Simulation summary

r²SCAN gives an O atom (neighbours Ga at 1.94 Å (which has 4 O), In at 2.10 Å (4 O), In at 2.11 Å (5 O); 3.02 Å from the defect) at an O vacancy (charge +1; the missing O was bonded to 3 In; nearest metals In at 1.8 Å, In at 2.0 Å, In at 2.2 Å, Zn at 3.2 Å and Zn at 3.4 Å) in underdense amorphous InGaZnO4 of density 4.75 g/cm³ (remark: not checked against measurements; a learned potential made the glass; this form is never the stable one in HSE06) an oxygen-17 isotropic hyperfine coupling (HFC) of -65.9 MHz, a ¹⁷O hyperfine coupling A_xx (smallest-magnitude principal value) of -53.6 MHz, an intermediate-magnitude principal component of the oxygen-17 hyperfine interaction of -54.1 MHz and a principal ¹⁷O HFCC (largest in magnitude) of -89.8 MHz.
r²SCAN gives an O atom (neighbours Ga at 1.91 Å (which has 4 O), Ga at 1.93 Å (4 O), Zn at 2.07 Å (4 O), Zn at 2.24 Å (4 O); 2.84 Å from the defect) at an O vacancy (charge +1; the missing O was bonded to 1 Ga and 3 Zn; nearest metals Zn at 1.6 Å, Zn at 1.7 Å, Zn at 2.4 Å, Ga at 3.1 Å and Ga at 3.3 Å) in amorphous Ga-Zn oxide (Ga:Zn = 1:1) (remark: not checked against measurements; a learned potential made the glass; this form is never the stable one in HSE06) an oxygen-17 isotropic hyperfine coupling (HFC) of -35.1 MHz, a ¹⁷O hyperfine coupling A_xx (smallest-magnitude principal value) of -29.0 MHz, an intermediate-magnitude principal component of the oxygen-17 hyperfine interaction of -29.1 MHz and a principal ¹⁷O HFCC (largest in magnitude) of -47.1 MHz.